Simulation summary

Within r²SCAN+rVV10, the band of the Ge-Si stretch of SiH bonded to two Cl and Ge (mixed with the skeletal bend at SiH bonded to two Cl and Ge; one mode per cell) at the reacting site after the step SiH2Cl2(g) → SiHCl2* + H* (at neighbouring atoms of two dimers in one row (bare Ge and bare Ge)) on clean Si(001)-(2×1) surface (supercell cross-section 2.4 nm²) (remark: not checked against measurements; this method's intensities are noisy on Si and Ge, and weak ones by twofold or more; the product may have lower forms) is found to have an absolute IR intensity A per cell (E-field perpendicular to the surface) of 0.5 km/mol.

The band of the O-H stretch of OH bonded to Hf (the 2nd highest in wavenumber of 3 such; one mode per cell) at the reacting site before the step Hf-O-H* + ZrCl4 → Hf-O-ZrCl3* + HCl (earlier: HfCl4 binds at O-H and loses Cl as HCl, then H2O replaces the grafted group's Cl with OH, releasing HCl (three times)) on α-cristobalite SiO2(101) with a single-silanol density of 4.9 nm⁻² (supercell cross-section 1.6 nm²) was studied in rev-vdW-DF2 (remark: not checked against measurements), where its absolute IR intensity A per cell (E-field perpendicular to the surface) equals 0.6 km/mol.